DFT results

With PBEsol+DMFT, we obtain for FeAl5Cd (space group Ama2, orthorhombic) a max. long-lived d moment (PM state) of 0.105 μB, an instantaneous d-shell moment (maximum over sites) of 1.652 μB and a quasiparticle mass enhancement of 1.144. Calculations on MnPt4CoNi3 (space group Imm2, orthorhombic) (biaxial ε∥ = +1%, (001) plane) with HSE06 hybrid DFT yield a total magnetic moment per atom of 1.14 μB per atom. Calculations on CrPt12Sn3 (space group P4/mmm, tetragonal) with DFT (PBEsol) yield a ΔHf of -0.34 eV/atom. With DFT-LDA, we obtain for IrCo5Ag2 (space group Amm2, orthorhombic) a total magnetic moment per atom of 1.15 μB per atom. Calculations on Sb2O3 (space group Cmcm) with rev-vdW-DF2 yield a ΔE relative to Pccn of 274.5 meV per atom. With DFT-LDA, we obtain for Ni2Cu7 (space group Immm, orthorhombic) (remark: doubtful: it includes the strain energy of another functional's geometry) a ΔHf of 0.01 eV/atom. Calculations on Mo4Co3Ir (space group Pmm2, orthorhombic) (at a pressure of 4 GPa) with r2SCAN meta-GGA yield a theoretical energy band gap of 0.00 eV. Calculations on Ca2Zr2N5 (space group P4/mmm, tetragonal) with MACE-MPA-0 (machine-learned potential) yield a ΔHf of -0.77 eV/atom.